LaBiAl2O6 (space group R32) by GGA-PBE -> hole effective mass (harmonic mean over directions) 1.837 m₀
hexagonal La2O2S, biaxial ε_∥ = +2.4%, (10-10) plane by GGA-PBEsol -> hole effective mass (harmonic mean over directions) 1.300 m₀, energy relative to the unstrained structure 11.16 meV/atom, ⟨σ_∥⟩ (tension positive) 3.879 GPa
face-centered cubic Ru by DFT-LDA -> density of states within about 0.2 eV of the Fermi energy 1.022 states/eV per atom, mean Fermi speed 7.142 10⁵ m/s, shear modulus (VRH average) 210.7 GPa, E_Hill 527.9 GPa, elastic constant C11 543.8 GPa, elastic constant C12 262.5 GPa; vs lab value: Ru (P63/mmc): shear modulus 172.6 GPa, Young's modulus 412 GPa (approximate)
SnGeSe4 (space group P21/c), +0.8% uniaxial strain along [010] by DFT-LDA -> energy relative to the unstrained structure 0.010 meV/atom, uniaxial stress (tension positive) 0.144 GPa
HfZrPbSrO6 (space group I-4, #82) by GGA-PBEsol -> unit cell dimension a 5.742 Å, c lattice constant 8.319 Å, ρ 7.998 g/cm^3, mean distance to the closest neighbouring atom 2.182 Å
ZrAl2BaO6 (space group P4/mmm, #123) by MACE-MPA-0 (machine-learned potential) -> elastic constant C44 125.8 GPa, Poisson's ratio (Hill) 0.241, polycrystalline longitudinal elastic wave velocity v_l 7.459 km s⁻¹, transverse sound velocity v_t of the polycrystalline aggregate 4.356 km s⁻¹, Debye temperature Θ_D from the average sound velocity 649.2 K
InSc6N7 (space group Immm, #71) by DFT-LDA (remark: doubtful: the gap is so narrow that the bands may be inverted) -> hole effective mass (harmonic mean over directions) 0.394 m₀
Ti3SrBa2O9 (space group Amm2, #38) by GGA-PBEsol -> conduction-band effective mass 0.64 m₀
Zn3HgS3Se (space group P3m1, #156), uniaxial ε_[1-100] = +3%, ε_⊥ = 0 by HSE -> theoretical E_gap 1.9 eV
TiZr2N3 (space group P-3m1) by GGA-PBE -> ρ 6.674 g/cm^3, mean distance to the closest neighbouring atom 2.228 Å, unit cell dimension a 3.178 Å, c lattice constant 7.745 Å, average of the 6 shortest interatomic distances from the Ti site 2.183 Å
Cr2LiF7 (space group C2/c, #15) by PBE+U -> maximum spin magnetic moment on a single atom 2.920 μ_B
InAuSr4N2 (space group Amm2, #38), [100] axis strained uniaxially by +1.2% by SevenNet-l3i5 (machine-learned potential) -> atomic volume 26 Å3/atom